1. Ru-Al compound RuAl (Pm-3m, No. 221), shear plane (110), shear direction [1-11], remaining stresses zero: DFT-r2SCAN (remark: past the first instability in r2SCAN) relative change in shear-plane spacing at 21% shear strain 2.9 %, relative change in shear-plane spacing at 24.5% shear strain 3.8 %, relative change in shear-plane spacing at 28% shear strain 4.7 %